[r2SCAN] amorphous In-Ga-Zn oxide (In:Ga:Zn = 3:1:2), Zn atom (bonded to 4 O; 3.71 Å from the defect) at an O vacancy holding one H (charge -1; as H on metal; the missing O was bonded to 2 In and 2 Zn; nearest metals In at 1.3 Å, In at 1.7 Å, In at 2.8 Å, Zn at 3.8 Å and Ga at 3.8 Å) (remark: not checked against measurements; a learned potential made the glass; metals trap two of the electrons, and in HSE06 such forms are almost never as stable as charge +1; without the cell's charged background, about 0.2 eV higher per unit of positive charge; with the core hole its sign may differ): initial-state zinc 1s core-electron binding energy minus its mean value in the film without defects = 0.23 eV, initial-state Zn 1s core-level shift (CLS) from the same atom's binding energy in the pristine structure = 0.19 eV
[scalar-relativistic LDA] neutral K atom interacting with a neutral Tc atom in vacuum, lowest state identified, atoms colliding head-on, vs. initial relative kinetic energy (remark: not checked against measurements): minimum interatomic separation R_min in a collision at 1 eV = 1.888 angstrom, minimum interatomic separation R_min in a collision at 3 eV = 1.736 angstrom, minimum interatomic separation R_min in a collision at 10 eV = 1.535 angstrom, minimum interatomic separation R_min in a collision at 30 eV = 1.305 angstrom, minimum interatomic separation R_min in a collision at 100 eV = 1.030 angstrom, minimum interatomic separation R_min in a collision at 300 eV = 0.802 angstrom
[HSE06] 1T-hafnium disulphide, P interstitial (P_i) (remark: a lower state may be missing; the guest may have taken a host atom's site; this method missed its lab check): (-/3+) transition level above the valence band = 1.50 eV, (-/3+) transition level below the conduction band = 0.34 eV
[transition-state theory on optB88-vdW//r2SCAN+rVV10] amorphous SiO2 with 4.1 OH per nm², reaction O-H* + Ru(tmm)(CO)3 → O-Ru(CO)3(tmm·H)* (Ru(tmm)(CO)3 = tricarbonyl(trimethylenemethane)ruthenium) at a full inhibitor layer of CF3COOH (bound by CF3COOH + OH* → C2O2F3* + H2O; 3.4 per nm²), less one molecule per cell,, 1.45 nm² cell, gas at 10 Pa (remark: not checked against measurements; from a constrained structure, not a true saddle; one patch of a glass that a learned potential made; the slab has a lower form; with estimated vibrations): Arrhenius Ea of the reaction from the adsorbed state at 250 °C = 1.13 eV, log10 of the surface reaction rate constant relative to the adsorbed state, k in s⁻¹, T = 250 °C = 1.1, log10(k_rev/s⁻¹) at 250 °C = 4.8, log10 of the gross forward rate per site in s⁻¹ at 250 °C, not corrected for the reverse reaction = -5.7
[ωB97M-V//ωB97X-D3(BJ)] gaseous ScI2⁺, cation of: scandium diiodide: ground-state 2S + 1 value = 1
[r2SCAN-D4//ωB97X-D3(BJ)] gas-phase dissociative electron attachment e⁻ + HfCl4(PMe3) → HfCl3(PMe3)⁻ + Cl (remark: not checked against measurements; a ground state's spin is unsure): 0 K thermochemical limit for the reaction = 4.51 eV
[scalar-relativistic PBE0] neutral V atom interacting with a neutral Nb atom in vacuum, lowest state identified, atoms colliding head-on, vs. initial relative kinetic energy (remark: not checked against measurements): minimum interatomic separation R_min in a collision at 1 eV = 1.566 angstrom, minimum interatomic separation R_min in a collision at 3 eV = 1.505 angstrom, minimum interatomic separation R_min in a collision at 10 eV = 1.378 angstrom, minimum interatomic separation R_min in a collision at 30 eV = 1.215 angstrom, minimum interatomic separation R_min in a collision at 100 eV = 0.999 angstrom, minimum interatomic separation R_min in a collision at 300 eV = 0.798 angstrom
[r2SCAN+rVV10] tetragonal (P42/nmc) Hf0.5Zr0.5O2 with P on 12.5% of the cation sites and compensating vacancies on 3.12% of the cation sites, stress-free, one quasi-random Zr14Hf13P4O64 cell (remark: the tetragonal cell is distorted, and is tetragonal only on average): cell volume normalised by the number of cation sites = 33.36 Å3
[CCSD(T)//PBE0-D3(BJ)] gas-phase reaction AlMeCl2 + HF → AlMeFCl + HCl: reaction enthalpy ΔHr at T = 298 K = -26.4 kJ/mol
[optB88-vdW//rev-vdW-DF2] CH3CH(CH)NC(CH3)NCH(CH2)CH3(ads) → CH3CH(CH)NC(CH3)NCH(CH)CH3(ads) + H(ads) on the Co(0001) surface (remark: the same calculation in rev-vdW-DF2 missed its lab check): Ea from the adsorbed reactant = 0.52 eV
[B3LYP-D4/C-PCM] second intermediate species formed as HCl splits the indium–phosphorus bond of InCl2(H2O)-PH2 (a cluster mimicking InP) in aqueous solution, 3 further explicit waters, etchant at 1 mol/L, its parts already together, a path on which the metal first binds the new group; at this point: with the bond whole and a new group other than water on the metal: In–P distance to the leaving group = 2.730 angstrom
[PW6B95-D3(BJ)//ωB97X-D3(BJ)] gas-phase formation of In(HCOO)Cl2 and HCl from InCl3 and HCOOH by protonolysis: enthalpy change of the reaction at 298 K = 0.5 kJ/mol
[r2SCAN + T-matrix and Boltzmann transport] elemental silicon, Fe at a substitutional site (Fe_Si), q = -1, 1 unpaired spin, without phonon-carrier scattering (remark: this method missed its lab check on dopants that give free carriers; leaves out scattering by the defect's spin or reorientation; rough, as it's largely extrapolated to long waves; rough, as its electronic state depends on the k-points): kL (300 K, defect conc. 1e21 cm⁻³) = 8.75 W m⁻¹ K⁻¹
[r2SCAN with half a core hole] amorphous In-Ga-Zn oxide (In:Ga:Zn = 2:1:2), O atom (of a hydroxyl; neighbours Zn at 2.09 Å (which has 4 O), In at 2.19 Å (6 O), In at 2.20 Å (6 O); H at 0.998 Å; 1.0 Å from the defect) at interstitial H (charge +1; as a hydroxyl; nearest metals In at 2.6 Å, Zn at 2.7 Å, In at 2.7 Å, In at 2.7 Å and In at 2.8 Å) (remark: such values missed their lab check; a learned potential made the glass): ΔE_onset (O K-edge XAS, relative to the same atom without the defect) = 2.46 eV, O K-edge XANES centroid shift (same atom, with defect minus without) = 1.78 eV
[ωB97X-D3(BJ)] the reactant complex of the gas-phase abstraction Rh(Me-amd)(CO)2 + OH → Rh(CH3NC(CH3)NCH2)(CO)2 + H2O, doublet; Me-amd: N,N'-dimethylacetamidinate: S − S(separated reactants) at 298 K and 1 bar = -150.7 J/(mol K), bond length d_Rh–O of the additional bond between the two reacting species = 2.13 angstrom, bond order (Mayer) of the additional Rh···O bonding interaction between the reactants = 0.82, Hirshfeld fragment charge (first reactant) = 0.34 e, net spin population on the first reactant fragment = 0.73
[ωB97X-D3(BJ)] gaseous B(CF3)2⁺, singlet, rearranged, cation of: bis(trifluoromethyl)boron: vibrational zero-point energy = 0.873 eV
[r2SCAN] In-Zn-O in the amorphous phase (In:Zn at. ratio 1:3), O atom (bonded to 1 In and 3 Zn; 3.36 Å from the defect) at an O vacancy (charge +2; the missing O was bonded to 3 In and 1 Zn; nearest metals In at 2.0 Å, In at 2.2 Å, In at 2.6 Å, Zn at 2.8 Å and Zn at 2.9 Å) (remark: such values missed their lab check; a learned potential made the glass; includes a lasting rearrangement of the glass): C_Q (e²qQ/h) of ¹⁷O = -2.99 MHz, quadrupolar asymmetry = 0.67
[LC-ωPBE] C DB backed by three Si atoms near the interface of SiO2 with the polar faces of 4H-SiC, interface model 2, 0.8 Å into the 4H-SiC from interface 2, the C face, (000-1), of 4H-SiC against SiO2, total charge 0, reaction: C• + H2 → C-H + H (remark: one path at one site in one model; the same calculation in HSE06 missed its lab check): forward activation energy = 0.99 eV, backward barrier = 0.93 eV, EFS − EIS = 0.06 eV
[r2SCAN+rVV10] amorphous Al2O3 with 7.2 OH per nm², reaction O-[C4H12NSi]* + MoO2Cl2 → O-MoOCl2(O[C4H12NSi])* at a full inhibitor layer of bis(dimethylamino)dimethylsilane (bound by SiMe2(NMe2)2 + H* → SiC4H12N* + C2H7N; 1.8 per nm²), less one molecule per cell,, 1.11 nm² cell (remark: an unconfirmed saddle; one patch of a glass that a learned potential made; other bonds change too; the slab has a lower form): qB(reacting Si, TS) from Bader charge analysis = 3.06 e, qB(reacting Mo, TS) from Bader charge analysis = 2.61 e
[LDA on r2SCAN+rVV10 geometries] (100)-oriented 180° domain wall in tetragonal PbTiO3, -2% biaxial strain, ⊥ Ps (remark: not checked against measurements): domain wall energy density = 313.7 mJ/m²
[RPBE] interstitial C at the coincidence interface of C54 TiSi2(001) with Ru(0001), interface of 1:3 surface cells with one solute atom in each 0.79 nm², lattices rotated 29.9° relative to each other, Ru strain components 2% and 1.4%, shortest cell edge a and longest c (remark: the same calculation in r2SCAN missed its lab check; an idealized interface, with no sites tried inside the Ru; the conductor would break within itself first): free-surface minus interface segregation energy per solute atom (Rice-Wang, negative = embrittling), with the solute on the TiSi2 fracture surface = -1.56 eV
[HSE06] monolayer penta-PdSe2 (free-standing) containing Te_Se (remark: such sites, shapes and spins missed their lab check): total magnetic moment (spin only) in charge state 0 = 0.0 Bohr magnetons, Te–Se bond length to the nearest neighbor (q = 0) = 2.54 angstrom, Bader charge of the Te atom in charge state 0 = 0.33 e
[HISS] diamond-cubic Ge (Fd-3m), C on Ge's site next to a vacancy of Ge, net spin 1 μB at charge -1 and 2 μB at charge -2 (remark: the spin is unsure; such values missed their lab check): vertical optical emission energy, conduction band to defect, charge -1 before capture = 0.37 eV, Franck-Condon photoionization energy for electron release from charge -2 = 0.60 eV, vertical emission energy for radiative hole capture at charge state -2 = 0.46 eV, vertical optical ionization energy, hole to the valence band, initial charge state -1 = 0.70 eV
[r2SCAN+rVV10] InGaZnO4 in non-crystalline form, reaction Zn-O + H2O → Zn-OH + H-O of one molecule with one Zn-O bond, at one 2.06 Å bond picked as typical, with the attacked Zn bonded to 5 O, and the leaving O to 1 Ga, 1 Zn and 2 In at angles of 95°, 104° and 125° to the bond (remark: this method missed its lab check on reaction energies; a learned potential made the glass; other bonds change too; the search is unsure in glasses with a metal; the molecule falls apart with no barrier; includes a lasting rearrangement of the glass): reaction free energy ΔG (T = 25 °C, p = 1 bar for each gas) = 1.52 eV, reaction free energy ΔG (T = 400 °C, p = 1 bar for each gas) = 2.20 eV, reaction free energy ΔG (T = 900 °C, p = 1 bar for each gas) = 3.09 eV